Simulation summary

compound & symmetry & functional & remark & formation enthalpy [eV atom⁻¹] & expt. \\
\hline
CaRhSn₅ & No. 123 & DFT (PBEsol) & - & -0.42 & - \\
YAuS₂ & No. 166 & DFT (PBEsol) & - & -1.29 & - \\
InAl₄P₄Sb & No. 160 & DFT (r2SCAN) & - & -0.53 & - \\
iron diantimonide (FeSb₂) & No. 140 & hybrid DFT (HSE06) & doubtful & 0.13 & FeSb2 (Pnnm): formation enthalpy = -15.1 kJ/mol (298 K) \\
Sr₂NiAuP₂ & No. 187 & DFT (r2SCAN) & - & -0.96 & - \\
CuAgWS4 & I222 & DFT (LDA) & - & -0.46 & - \\
Sc₂Au₃In₂ & No. 166 & DFT (r2SCAN) & - & -0.61 & - \\
Be₂CdZnSe₂S₂ & No. 5 & DFT (LDA) & doubtful: it includes the strain energy of another functional's geometry & -0.79 & - \\
ZrAlZn & I4mm & r²SCAN+SOC & - & -0.31 & - \\
Ta₂WTi & No. 225 & DFT (PBEsol) & - & -0.02 & - \\
CsAgPdO2 & C2/m & DFT (LDA) & doubtful: it includes the strain energy of another functional's geometry & -0.61 & - \\
Cs₃ZnF₆ & No. 2 & vdW-DF3-opt1 & - & -2.53 & - \\
Mg₄HgSTe₄ & No. 160 & DFT (LDA) & - & -0.76 & - \\
PbSe₂O₆ & No. 14 & SCAN+rVV10 & - & -0.91 & - \\
ScHfAl₄ & No. 216 & hybrid DFT (HSE06) & - & -0.51 & - \\
BaSc2Ag3 & P4/mmm & PET-OMat-S (machine-learned potential) & - & -0.21 & - \\
yttrium niobate (YNbO₄) & No. 216 & r²SCAN+D3(BJ) & - & -3.10 & - \\
Mg₂LaS₃ & No. 164 & PET-OMat-S (machine-learned potential) & - & -1.58 & - \\
HgZn₃Te₂S₂ & No. 8 & DFT (PBEsol) & - & -0.42 & - \\
TaNb₃AsN₃ & No. 25 & OFR2 & - & -0.97 & - \\
InAl4NAs4 & R3m & DFT (r2SCAN) & - & -0.52 & - \\
TaMoInC & No. 164 & DFT (LDA) & - & -0.27 & - \\
C₂H₃HgClN & No. 11 & HSE06+D3(BJ) & doubtful: it includes the strain energy of another functional's geometry & 0.05 & - \\
WSi & No. 198 & SCAN & - & -0.11 & - \\
Sn₂GePb₂ & No. 166 & DFT (r2SCAN) & - & 0.15 & - \\
Hg₃SeTe₂ & No. 25 & PET-MAD-S 1.6 (machine-learned potential) & - & -0.22 & - \\
NbPt4 & I4/m & PET-OMat-S (machine-learned potential) & - & -0.53 & - \\
ZnGa₄As₄S & No. 160 & PET-OMat-S (machine-learned potential) & - & -0.41 & - \\
Fr₂Tl₂IBr₃ & No. 6 & DFT (PBEsol) & - & -1.29 & - \\
NiCo₂Si₂ & No. 156 & hybrid DFT (HSE06) & - & -0.10 & - \\
Zr₆PtAl₂ & No. 189 & vdW-DF3-opt2 & - & -0.50 & - \\
Na₂CuAg₃Cl₆ & No. 5 & PET-OMat-S (machine-learned potential) & - & -1.02 & - \\